Calculated properties

Task: estimate the rev-vdW-DF2 result for As in place of one Pt atom in the top plane of the Pt(111) surface (remark: this method missed its lab check on pure metals).
Answer: E_subst for As replacing Pt, with μ(As) = E(AsH3, gas) − (3/2)E(H2, gas) and μ(Pt) = E(solid Pt) per atom -1.72 eV and energy of segregation from the corresponding site 4.6 Å deep to this site (negative if favorable) -0.81 eV

Task: estimate the optB88-vdW//r2SCAN+rVV10 result for the reaction MoO2Cl2 → MoO2Cl* + Cl* at a full inhibitor layer of (dimethylamino)trimethylsilane (bound by SiMe3(NMe2) + H* → SiC3H9* + C2H7N; 2.5 per nm²), less one molecule per cell, on amorphous HfO2 with 6.7×10¹⁴ OH/cm² (cell footprint 1.19 nm²) (remark: not checked against measurements; from a constrained structure, not a true saddle; one patch of a glass that a learned potential made).
Answer: saddle-point energy relative to the isolated reactants -1.57 eV and shift of the transition-state energy by the inhibitor, inhibited less uninhibited surface, each at its best site -0.05 eV

Q: What does r2SCAN+rVV10 give for hydroxylated monoclinic ZrO2(-111) (4.5 bridging OH per nm²) with adsorbed Cl2 (coverage 0.75 per nm², reacted: split into Cl (on Zr) and OHCl (with OH from the surface, on Zr), 1 Cl-Cl bond opened) (remark: not checked against measurements; other products may be lower)?
A: The E_ads for reactive adsorption from the gas phase (negative if exothermic) is -0.97 eV.

Q: What does r2SCAN-D4//ωB97X-D3(BJ) give for the gas-phase dissociation Mo(NtBu)F → Mo(NtBu) + F (remark: not checked against measurements; a ground state's spin is unsure)?
A: The bond dissociation energy at 0 K is 6.66 eV.

Task: estimate the ωB97M-V without VV10//ωB97X-D3(BJ) result for gaseous GeMe3(NSi2H6) (name: (disilylamino)trimethylgermane).
Answer: μ_tot 1.92 D

Q: What does r2SCAN give for substitutional Ga on the Nb site in ζ-Nb2O5?
A: The number of unpaired spins in charge state 0 is 0.0, the number of unpaired spins in charge state -1 is 1 and the number of unpaired spins in charge state -2 is 0.0.

Task: estimate the transition-state theory on HSE06-D3(BJ)//r2SCAN+rVV10 result for the reaction [C2H3O2]* + Ru(EtCp)2 → EtCp* + [C2H3O2]Ru(EtCp) (Ru(EtCp)2 = bis(ethylcyclopentadienyl)ruthenium) at a full inhibitor layer of acetic acid (bound by AcOH + OH* → C2H3O2* + H2O; 3.4 per nm²) on amorphous WO3 with 4.1 OH/nm² (model of the native oxide on W) (surface cell area 1.46 nm², p = 10 Pa) (remark: not checked against measurements; from a constrained structure, not a true saddle; its electronic state is in doubt; one patch of a glass that a learned potential made; with estimated vibrations).
Answer: base-10 logarithm of the unimolecular rate constant from the adsorbed state in s⁻¹ at 250 °C -20.1

Q: What does HSE06 on r2SCAN geometries give for an In atom (bonded to 5 O; to 6 O without the defect; 2.42 Å from the defect) at an O vacancy holding one H (charge +1; as H on metal; the missing O was bonded to 2 In and 1 Ga; nearest metals Ga at 1.8 Å, In at 2.0 Å, In at 2.4 Å, Zn at 3.2 Å and Zn at 3.3 Å) in a-InGaZnO4 model prepared by cooling at 3 K/ps (remark: such values missed their lab check, which had only other elements; a learned potential made the glass)?
A: The quadrupole coupling constant C_Q of ¹¹⁵In is 376 MHz.

Q: What does r2SCAN on r2SCAN+rVV10 geometries give for a Hf atom (in C13H17HfO4; bonded to O and 6 C, and to 2 O of the surface) of the adsorbed product of the step O-Hf(MeCp)2(OMe)* + O3 → O-Hf(MeCp)(OMe)(MeCpO3)* (earlier: Hf(MeCp)2Me(OMe) binds at O-H and loses Me as CH4) on α-cristobalite SiO2(101) with 4.9 single silanols per nm² (coverage 0.61 per nm²) (remark: the product may have lower forms)?
A: The initial-state Bader charge of Hf (no core hole) is 2.36 e, the Bader atomic charge q(Hf) in the core-hole final state, hole charge counted is 2.33 e and the screening electrons gained by the adsorbate with the core hole (Bader count, which overstates charge transfer) is 0.22.

Task: estimate the r2SCAN result for the 90-degree Shockley partial in CdTe (space group F-43m, no. 216) (b = 1/6⟨112⟩, ξ ∥ ⟨110⟩, (111) glide plane, most favourable core geometry identified, periodic array of dipoles with cores spaced 21 Å) (remark: the same calculation in HSE06 missed its lab check; the cell has little or no gap, so it may not be converged; bands overlap or are partly filled).
Answer: HOMO position above bulk E_v, both cores considered, bulk bandgap 1.17 eV 1.05 eV and energy of the lowest empty state with respect to the top of the bulk valence band, taken over both cores, at a bulk energy gap of 1.17 eV 1.05 eV

Q: What does RPBE give for one Mo adatom on strained W(110) (ε_xx = ε_yy = +1.5%) (remark: not checked against measurements)?
A: The hopping barrier along the easiest diffusion direction is 0.794 eV.

Q: What does r2SCAN give for InP (space group F-43m, no. 216) (under equibiaxial tensile strain in the (100) plane, relaxed along the normal) (remark: on a coarse k-mesh that may miss the band edges)?
A: The E_g at σ_max(r2SCAN) is 0.00 eV.

Task: estimate the B3LYP-D4/C-PCM with 12 explicit outer waters result for [Zr(C2H4NO2)2(OH)2(H2O)2](aq) (dodecahedral, singlet, ligand bound by 2 amine N and 2 carboxyl O; ligand, in any protonation state: glycinate).
Answer: avg. d(Zr–O_carboxyl) 2.179 Å, average Zr–N(amine) bond length 2.409 Å, mean bond length ⟨Zr–OH⟩ 2.103 Å, d_avg(Zr–OH₂) 2.364 Å, number of solute–H···OH₂ hydrogen bonds to the outer waters 5 and hydrogen-bond number N_HB (donor: outer waters, acceptor: solute) 6

Task: estimate the r2SCAN-D4/SMD//B3LYP-D4 result for the aqueous cleavage of the Hf-O bond of Hf(OH)3-OSi(OH)3 (a cluster model of a silicate of Hf) by HF2⁻ (3 further explicit waters, etchant at 1 mol/L, a path on which the metal first binds the new group) (remark: this method missed its lab check; includes the metal's uptake of water; the metal may hold too few waters; forms with a further bridge, which can be much lower, were left out).
Answer: ΔG(separated reactants → reactant complex) at 25 °C -68.0 kJ/mol, ΔG of TS1 for Hf-F bond formation at 25 °C with respect to the separate reactants -36.1 kJ/mol, G(first intermediate) − G(separated reactants) at 25 °C (intermediate with the bond intact and a new non-water group on the metal) -105.4 kJ/mol, ΔG of TS2 vs. separated reactants (Hf–F formation, 25 °C) -52.3 kJ/mol, Gibbs free energy of the second intermediate (bond intact, new non-water ligand on the metal) relative to the separated reactants at 25 °C -123.5 kJ/mol and Gibbs free energy of TS3 (2 H transfers) relative to the separated reactants at 25 °C -91.9 kJ/mol

Q: What does LAK on r2SCAN geometries give for a Ga atom (bonded to 5 O at 1.89 to 2.05 Å) in amorphous In-Ga-Zn-O (In:Ga:Zn = 1:3:6) (quenched, defect-free, sample ID 1) (remark: such values missed their lab check; a learned potential made the glass)?
A: The C_Q(⁷¹Ga) is 8.7 MHz.

Q: What does rev-vdW-DF2//r2SCAN+rVV10 give for the reaction HCl(g) → Cl(surface) + 1/2 H2(g) on Ru(0001)-(2×2)-O (0.25 ML, hcp sites) after adsorption of 4.0 Cl/nm² (simulation cell with a 1.01 nm² cross-section parallel to the surface) (remark: r2SCAN+rVV10 missed its lab check; a rebuilt layer, which a real surface needn't reach)?
A: The mean ΔE_rxn from zero up to this coverage is -1.26 eV.

Q: What does r2SCAN-D4//ωB97X-D3(BJ) give for the reactant complex of the gas-phase ligand exchange Si(CH3)3(N(CH3)2) + AlCl3 → SiCl(CH3)3 + Al(N(CH3)2)Cl2 (S = 0) (remark: not checked against measurements)?
A: The H_rel (298 K, separated reactants as zero) is -165.5 kJ/mol.

Q: What does PBEsol ΔSCF on r2SCAN geometries give for substitutional Na on the Al site in wurtzite AlN (space group P63mc, no. 186) (charge -2, atom: Al with 4 N at 1.80 to 1.92 Å, 3.1 Å from the defect) (remark: such values missed their lab check, which had only other elements)?
A: The Al 2p core-electron binding energy shift (ΔCEBE) relative to the pristine lattice is -1.19 eV.

Task: estimate the scalar-relativistic r2SCAN result for a neutral Cr atom interacting with a neutral Te atom in vacuum (μ < 0 if Te is δ−, lowest-energy electronic solution found).
Answer: dipole at 0.3 Å internuclear separation 2.01 D, dipole at 0.35 Å internuclear separation 1.88 D, dipole at 0.4 Å internuclear separation 0.09 D, dipole at 0.45 Å internuclear separation -0.87 D, dipole at 0.5 Å internuclear separation -1.09 D and dipole at 0.6 Å internuclear separation -0.71 D

Q: What does r2SCAN + T-matrix give for Zn on Mg's site in MgO (space group Fm-3m) (neutral) (remark: not checked against measurements)?
A: The phonon frequency at the scattering resonance is 5.0 THz.

Q: What does LAK give for an interstitial O atom in a stack of orthorhombic Hf0.5Zr0.5O2 sandwiched between W(001) electrodes (1.6 angstrom from the electrode's outer atomic plane at interface no. 2, 7.5×10¹³ per square centimetre) (remark: one site in one model; only its sign was checked against measurements)?
A: The shift in electron barrier height (positive if the EWF increases) is 0.00 eV.

Task: estimate the r2SCAN result for wurtzite GaN with Mg on 8.33% of the cation sites and Sn on 8.33% of the cation sites (stress-free, one quasi-random Ga40Mg4Sn4N48 cell, single domain) (remark: the same calculation in r2SCAN+rVV10 missed its lab check).
Answer: piezoelectric charge constant d33 3.5 pm/V, piezoelectric charge constant d31 -1.7 pm/V, piezoelectric charge constant d15 -3.5 pm/V and thin-film piezoelectric coefficient d33,f along c, substrate-clamped 2.61 pm/V

Task: estimate the r2SCAN+rVV10 result for SiH3(NEt2) adsorbed on bare NiSi(010), in the setting Pnma, whose b is the shortest axis (molecular adsorbate, areal density 0.89 nm⁻²) (remark: not checked against measurements; the thin slab distorts; the surface is metastable, as it has a lower form).
Answer: electronic adsorption energy ΔE_ads, exothermic negative -2.35 eV

Task: estimate the ωB97M-V/C-PCM//B3LYP-D4 result for the rupture of the Si–N bond of Si(OH)3-NH2 (a molecular model of silicon nitride) by the HF2⁻ anion together with the NH4⁺ cation in water (3 additional explicit water molecules, 1 M preassociated etchant, associative pathway) (remark: this method missed its lab check; the change with temperature is unreliable; ωB97M-V's Si-N barriers are far below those from measured etch rates).
Answer: log10 of the Eyring rate constant per bond (s⁻¹) at 80 °C and 1 M preassociated etchant 7.8